Computed values

[HSE06 ΔSCF on r2SCAN geometries] amorphous indium gallium oxide with an atomic In:Ga ratio of 2:1, In atom (neighbours O at 2.14, 2.15, 2.15, 2.32 and 2.55 Å; H at 1.74 Å; nearest metal Ga at 3.24 Å; 1.74 Å from the defect) at interstitial H (charge -1; as H on metal; nearest metals In at 1.7 Å, In at 2.7 Å, In at 2.9 Å, In at 3.3 Å and In at 3.4 Å) (remark: not checked against measurements; a learned potential made the glass; usually not the lowest form at this charge; includes a lasting rearrangement of the glass; without the cell's charged background, about 0.2 eV higher per unit of positive charge): In 3d XPS binding energy shift vs. the mean over In atoms in the defect-free film = -0.25 eV
[RPBE on rescaled r2SCAN geometries] additional H atom in a-Cu60Zr40, in one cell, at the most stable site, with nearby atoms Zr 2.03, Zr 2.05, Zr 2.10, Zr 2.10 Å away, without zero-point energy (remark: the same calculation in r2SCAN missed its lab check on diffusion barriers; a learned potential made the glass): solution energy per atom at the most stable site relative to H2 gas = -0.65 eV
[harmonic transition-state theory on optB88-vdW//rev-vdW-DF2] the reaction MoCp2Cl2* → Mo(cyclo[CCHCHCHCH])CpCl2* + H* on Mo(110) precovered with 9.1 CO per nm², 1.75 nm² cell (remark: the same calculation in rev-vdW-DF2 missed its lab check on clean surfaces' barriers; any barrier to entering the layer is left out; may be too fast, as any rise to the separated fragments isn't counted): log₁₀ of the reaction probability per gas-surface collision at 300 °C, without blocking by the layer = 0.0
[rev-vdW-DF2 on r2SCAN+rVV10 geometries] a-SnO2, reaction Sn-O + NH3 → Sn-NH2 + H-O of one molecule with one Sn-O bond, at one 2.12 Å bond picked as typical, with the attacked Sn bonded to 6 O, and the leaving O to 4 Sn at angles of 95°, 100° and 117° to the bond (remark: not checked against measurements; a learned potential made the glass; other bonds change too; the search is unsure in glasses with a metal): reactant complex energy with respect to the isolated molecule and the empty glass = 1.81 eV
[LAK on r2SCAN geometries] amorphous In-Ga-Zn oxide (In:Ga:Zn = 2:1:3), Zn atom (neighbours O at 1.92, 1.98 and 2.01 Å; H at 1.75 Å; nearest metal Zn at 2.68 Å; 1.75 Å from the defect) at an O vacancy holding one H (charge -1; as H on metal; the missing O was bonded to 1 In and 3 Zn; nearest metals Zn at 2.0 Å, Zn at 2.2 Å, In at 2.2 Å, Zn at 2.4 Å and Zn at 3.2 Å) (remark: such values missed their lab check; a learned potential made the glass; it may ionize in a larger cell; metals trap two of the electrons, and in HSE06 such forms are almost never as stable as charge +1): ⁶⁷Zn quadrupole coupling C_Q (eQV_zz/h) = -9.9 MHz, quadrupolar asymmetry parameter ηQ = 0.76
[G0W0@ωB97X-D3(BJ)//ωB97X-D3(BJ)] gaseous Bi(vinyl), name: vinylbismuth (remark: not checked against measurements): BE of occupied level 7 (levels counted from the highest, degeneracies grouped) = 15.4 eV, BE of occupied level 8 (levels counted from the highest, degeneracies grouped) = 16.9 eV, BE of occupied level 9 (levels counted from the highest, degeneracies grouped) = 18.1 eV, BE of occupied level 10 (levels counted from the highest, degeneracies grouped) = 19.0 eV, BE of occupied level 11 (levels counted from the highest, degeneracies grouped) = 19.5 eV, BE of occupied level 12 (levels counted from the highest, degeneracies grouped) = 24.1 eV
[harmonic transition-state theory on RPBE//rev-vdW-DF2] reaction Pt(CH3)3(Cp)* + O* → Pt(CH3)3* + cyclo[CH(O)CHCHCHCH]* on Pt(111) (remark: only an estimate, as no saddle converged): log10 of the forward rate coefficient in s⁻¹ per surface site at 200 °C, for unit coverages of the reactants = 7.9, log10 of the forward rate coefficient in s⁻¹ per surface site at 300 °C, for unit coverages of the reactants = 8.9, log10 of the forward rate coefficient in s⁻¹ per surface site at 400 °C, for unit coverages of the reactants = 9.7, log₁₀(k_−1/s⁻¹), reverse step, per site with θ = 1 for each reacting adsorbate, T = 300 °C = -4.9
[HSE06] α-Al2O3 (R-3c), Ir on Al's site, charge +3, spin 3/2, about C3 symmetry, nucleus: Ir with 6 O at 1.87 to 1.94 Å, part of the defect and with the most spin: local spin population from Voronoi analysis = 1.559 electrons, local s-channel spin population (PAW-sphere projection) = 0.087 electrons, site-projected net spin of p character (PAW sphere) = 0.010 electrons, d-orbital spin population in the atom's PAW sphere = 1.583 electrons
[PBEsol ΔSCF on r2SCAN+rVV10 geometries] clean TiN(100), surface Ti atom (bonded to 5 N, and to Si of the adsorbate; level with the adsorbate-free surface's top heavy atom) beside the adsorbed product of the step SiH4 → SiH3* + H*, coverage 0.86 per nm² (remark: its lab check passed, but had no case like this; the program warned about the relaxation's electronic state; the product may have lower forms): ΔBE(Ti 2p3/2) vs. the substrate peak = 0.05 eV
[r2SCAN+rVV10] dicobalt hexacarbonyl tert-butylacetylene adsorbed on Ir(111), with a quarter layer of O in fcc hollows (2×2), coverage 0.98 per nm², intact (remark: at best metastable, as a reacted form is lower in r2SCAN+rVV10): surface distortion energy = 0.71 eV, deformation energy of the adsorbate = 3.58 eV, interaction energy (E_int) of the distorted fragments, adsorbate and surface = -6.10 eV, nonlocal dispersion contribution to the adsorption energy = -1.49 eV
[r2SCAN ΔSCF] amorphous multicomponent oxide with In, Ga and Zn cations in a mole ratio of 1:4:1, Ga atom (neighbours O at 1.82, 1.82, 1.89 and 1.93 Å; nearest metal Ga at 2.99 Å; 2.37 Å from the defect) at interstitial H (charge +1; as a hydroxyl; nearest metals Ga at 2.3 Å, Ga at 2.4 Å, Ga at 2.7 Å, Ga at 3.0 Å and Ga at 3.0 Å) (remark: not checked against measurements; a learned potential made the glass; without the cell's charged background, about 0.2 eV higher per unit of positive charge): Ga 2p XPS binding energy shift vs. the mean over Ga atoms in the defect-free film = 0.39 eV
[PBEsol] amorphous SiO2 with 4.1 OH per nm², band of the scissor of CH2 bonded to two C (mixed with the antisymmetric deformation of CH3 bonded to C; one mode per cell) at the reacting site after the step O-H* + O-Si(nPr)Cl2* → (O)2Si(nPr)Cl* + HCl (earlier: Si(nPr)Cl3 binds at O-H and loses Cl as HCl), 1.5 nm² cell (remark: not checked against measurements; one small patch, and a learned potential made the glass; the product may have lower forms; rough, from few k-points): IR band intensity per simulation cell (sum over both field directions parallel to the surface) = 0.6 km/mol